Computed values

tetragonal Nb2S in P4/nmm, tetragonal, +1% strain applied along the [110] axis by rev-vdW-DF2 → electronic DOS in a window of about ±0.2 eV centered on the Fermi energy 0.650 states/eV per atom, strain energy 1.095 meV per atom, stress along the uniaxial loading direction (positive for tension) 2.210 GPa
cubic MgLaCu2 in Fm-3m, cubic by r2SCAN-L → electronic DOS in a window of about ±0.2 eV centered on the Fermi energy 0.867 states/eV per atom, mean Fermi speed 3.889 10⁵ m/s
monoclinic Cu2MnSnOSe3 in Cm, monoclinic by r²SCAN → electronic DOS in a window of about ±0.2 eV centered on the Fermi energy 0.087 states/eV per atom, spin polarization ratio near the Fermi energy 70.44 %, largest single-site spin moment (m_max) 4.072 μB
InP in Fm-3m, on the lattice of ScP by MS2 → electronic DOS in a window of about ±0.2 eV centered on the Fermi energy 0.445 states/eV per atom, mean Fermi speed 7.481 10⁵ m/s
tetragonal Co2FePd5 in I4/mmm, tetragonal by HSEsol → electronic DOS in a window of about ±0.2 eV centered on the Fermi energy 0.312 states/eV per atom, spin polarization ratio near the Fermi energy -50.04 %, largest single-site spin moment (m_max) 3.815 μB
orthorhombic TaGa in Cmcm, orthorhombic by BEEF-vdW → electronic DOS in a window of about ±0.2 eV centered on the Fermi energy 0.234 states/eV per atom, mean Fermi speed 5.033 10⁵ m/s
trigonal AgIn2SnBi in P3m1, trigonal by GGA-PBEsol → electronic DOS in a window of about ±0.2 eV centered on the Fermi energy 0.464 states/eV per atom
monoclinic Ta2CrMn2Fe in C2/m, monoclinic by r²SCAN (remark: doubtful) → electronic DOS in a window of about ±0.2 eV centered on the Fermi energy 0.756 states/eV per atom, spin polarization ratio near the Fermi energy 7.30 %, largest single-site spin moment (m_max) 2.305 μB
orthorhombic Sc2NiZn in Amm2, orthorhombic, at the lattice parameters of Y2NiZn by WC → electronic DOS in a window of about ±0.2 eV centered on the Fermi energy 1.083 states/eV per atom, mean Fermi speed 2.366 10⁵ m/s
orthorhombic SrSb in Immm, orthorhombic by vdW-DF3-opt2 → electronic DOS in a window of about ±0.2 eV centered on the Fermi energy 0.245 states/eV per atom, mean Fermi speed 3.672 10⁵ m/s
tetragonal IrPt4 in I4/m, tetragonal, +2% strain applied along the [110] axis by vdW-DF-cx → electronic DOS in a window of about ±0.2 eV centered on the Fermi energy 1.565 states/eV per atom, strain energy 3.735 meV per atom, stress along the uniaxial loading direction (positive for tension) 3.687 GPa
rhombohedral IrPt3Rh4 in R-3m, rhombohedral, pressurized to 3 GPa by HSE03 → electronic DOS in a window of about ±0.2 eV centered on the Fermi energy 1.238 states/eV per atom